{"compound": "FeF4", "space_group": "P21/c", "method": "DFT-HSE06", "theoretical direct band gap [eV]": 3.35}